Simulation summary

Within r2SCAN+SOC, Hf3Ti3GeSi2 (P31m, no. 157) is found to have a density of states within about 0.4 eV of the Fermi level of 0.592 states/eV per atom. Within DFT-r2SCAN, Ni2Cu3AlIn4 (Cm, no. 8) is found to have a density of states within about 0.4 eV of the Fermi level of 0.315 states/eV per atom and an energy of mixing from Ni2Cu3Al5 and Ni2Cu3In5 in the Cm structure of 8.112 meV/atom. Within HSE03, W2Mo2CrC5 (Amm2, no. 38) is found to have a density of states within about 0.4 eV of the Fermi level of 0.168 states/eV per atom. Within DFT-r2SCAN, the point defect Se_Te (12-fold site) in Pd20Te7 (R-3, no. 148) (1 in 14) is found to have a density of states within about 0.4 eV of the Fermi level of 0.428 states/eV per atom. The point defect Co_V in vanadium dioxide(R) (25% Co) was studied in MS1, where its density of states within about 0.4 eV of the Fermi level equals 0.292 states/eV per atom, its spin polarisation near the Fermi level equals 87.96 %, its net spin moment of the cell equals 1.998 μB and its largest spin moment on one atom equals 0.786 μB. The neutral point defect Pd_Bi (site 3 of 3) in Sr2Pd3AgBi4 (P-4m2, no. 115) (30-atom cell) was studied in DFT-PBEsol, where its density of states within about 0.4 eV of the Fermi level equals 0.503 states/eV per atom. The neutral point defect V_Ge in Mg3Rh3Ge (R-3m, no. 166) (28-atom cell) was studied in DFT-PBEsol, where its density of states within about 0.4 eV of the Fermi level equals 0.303 states/eV per atom. The point defect Ni_Pd (site 2 of 3) in Pd3Au2Cu3 (Pmmm, no. 47) (1 in 12) was studied in DFT-PBEsol, where its density of states within about 0.4 eV of the Fermi level equals 0.630 states/eV per atom. The point defect Nb_Zr in ZrTiAu6 (C2/m, no. 12) (1 in 4) was studied in DFT-r2SCAN, where its density of states within about 0.4 eV of the Fermi level equals 0.586 states/eV per atom. Within OFR2, the neutral point defect V_Ta (14-fold site) in Ta3W4 (I4/mmm, no. 139) (35-atom cell) is found to have a density of states within about 0.4 eV of the Fermi level of 0.660 states/eV per atom. Within mBEEF, RuPtAl4 (R-3m, no. 166) is found to have a density of states within about 0.4 eV of the Fermi level of 0.440 states/eV per atom. Within DFT-r2SCAN, the neutral point defect Ru_P in YbRu2P2 (I4/mmm, no. 139) (25-atom cell) (remark: doubtful: the average over energy may be far from the value at the Fermi level itself, and can even change the other way) is found to have a density of states within about 0.4 eV of the Fermi level of 2.009 states/eV per atom. Sr4Ir2Cd3In (Cm) was studied in DFT-r2SCAN, where its density of states within about 0.4 eV of the Fermi level equals 0.561 states/eV per atom and its energy of mixing from Sr2IrCd2 and Sr2IrIn2 in the C2/m structure equals -3.343 meV/atom. Within SCAN, the point defect Be_Si in Ta2Si (ditantalum silicide) (I4/mcm, no. 140) (25% Be) is found to have a density of states within about 0.4 eV of the Fermi level of 0.478 states/eV per atom. The point defect Li_Fe (8-fold site) in xifengite (Fe5Si3) (10% Li) was studied in AM05, where its density of states within about 0.4 eV of the Fermi level equals 0.841 states/eV per atom, its spin polarisation near the Fermi level equals -21.56 %, its net spin moment of the cell equals 10.78 μB and its largest spin moment on one atom equals 1.450 μB. Within DFT-r2SCAN, the point defect Lu_Ti (11-fold site) in Ti2Sn (P6_3/mmc, no. 194) (8.33% Lu) (remark: doubtful: the average over energy may be far from the value at the Fermi level itself, and can even change the other way) is found to have a density of states within about 0.4 eV of the Fermi level of 0.857 states/eV per atom. Within DFT-HSE06, the point defect Cu_Nb in delta′-niobium nitride (P6_3/mmc, no. 194) (1 in 18) is found to have a density of states within about 0.4 eV of the Fermi level of 0.165 states/eV per atom. Within MS-B86bl, the point defect Cr_Ti in B1 titanium carbide (6.25% Cr) is found to have a density of states within about 0.4 eV of the Fermi level of 0.278 states/eV per atom. The neutral point defect V_Mo (site 2 of 4) in TaWMo4P6 (P1, no. 1) (36-atom cell) was studied in DFT-r2SCAN, where its density of states within about 0.4 eV of the Fermi level equals 0.368 states/eV per atom. The point defect Ge_Si in PtNiSi (P4/nmm, no. 129) (1 in 8) was studied in DFT-HSE06, where its density of states within about 0.4 eV of the Fermi level equals 0.102 states/eV per atom. Within DFT (LDA), the point defect Bi_Te (site 3 of 4) in TiMo3Te8 (Pmm2, no. 25) (1 in 16) is found to have a density of states within about 0.4 eV of the Fermi level of 0.455 states/eV per atom. Bi substituting for Al in β1-Cu3Al (Fm-3m) (1 in 8) was studied in WC, where its density of states within about 0.4 eV of the Fermi level equals 0.268 states/eV per atom. YAuSi (P31m, no. 157) was studied in HSE12s, where its density of states within about 0.4 eV of the Fermi level equals 0.141 states/eV per atom. Hf substituting for Ti (site 1 of 2) in NbWTi2O8 (Pmmm) (1 in 6) was studied in LAK, where its density of states within about 0.4 eV of the Fermi level equals 0.507 states/eV per atom.